Formula; Space group; Method; G-modulus [GPa]; Young modulus [GPa]
titanium molybdenum arsenide (TiMo₃As₄); Pm; DFT (r2SCAN); 86; 219
potassium mercury tin telluride (K₂HgSnTe₄); I4̄2m; DFT (r2SCAN); 10; 26
Ti₄C₃N; Pm3̄m; DFT (r2SCAN); 210; 503
ordered ZnSiAs₁.₅P₀.₅; C2; r2SCAN+D4; 52; 129
Sr-Ag-Zn compound Sr₂AgZn; Amm2; DFT (r2SCAN); 12; 30
Ru5Ir4; I4/mmm; DFT (r2SCAN); 238; 584
Ca-Ag-Zn compound CaAg₂Zn₉; I4₁/amd; DFT (r2SCAN); 30; 81
2H-AlCuO₂; -; DFT (PBEsol); 83; 217
Ca-Pt-Sn compound Ca₂Pt₂Sn; C2/c; r2SCAN+rVV10; 36; 94
Zr-Pt-Cu compound ZrPtCu₄; F4̄3m; r2SCAN+rVV10; 79; 209
actinium cobalt oxide (Ac₃CoO₆); Cmc2₁; r2SCAN+U; 39; 103
sodium tantalum oxide (NaTa₃O₈); Ibam; DFT (r2SCAN); 88; 232
Ba2SiTe2S2; P21/m; r2SCAN+rVV10; 17; 44
ordered DySe₀.₅S₀.₅; R3m; DFT (r2SCAN); 56; 139
PbAlO₄B; Pnma; DFT (r2SCAN); 53; 133
La-In-Bi compound LaIn₂Bi; P4/mmm; DFT (PBEsol); 25; 66
chalcopyrite InLiSe₂; -; r2SCAN+rVV10; 15; 39
praseodymium vanadium oxide (PrVO₄); P2₁/c; DFT (r2SCAN); 46; 121
Sc4In3Ga; P4/mmm; DFT (r2SCAN); 41; 104
YZr2Sn; Cmcm; r2SCAN+rVV10; 48; 120
Sc-Os-Al compound Sc₆Os₇Al₁₆; Fm3̄m; DFT (r2SCAN); 86; 217
La-Mg-Co compound La₂MgCo₂; Cmmm; DFT (r2SCAN); 21; 54
vanadium tungsten oxide (VW₂O₆); P4₂/mnm; DFT (r2SCAN); 129; 332
titanium manganese palladium antimonide (Ti₂MnPdSb₂); R3m; DFT (r2SCAN); 51; 132
KCu₄P₃O₁₂; P1̄; DFT (r2SCAN); 40; 102
Al₈CuSi₇O₂₈; P1; DFT (r2SCAN); 77; 194
rubidium manganese sulfide (Rb₂Mn₃S₄); Ibam; r2SCAN+rVV10; 19; 47
Ga₂SbSe; P4/mmm; r2SCAN+rVV10; 40; 101
β-Sr2SiO4; P21/c; r2SCAN+rVV10; 52; 131
Li-Mg compound LiMg₁₅; P6̄m2; DFT (r2SCAN); 23; 57
Pr₇P₅Te; Cmcm; DFT (r2SCAN); 37; 93
Y-In-Sn compound Y₂InSn₃; Cmmm; DFT (r2SCAN); 30; 77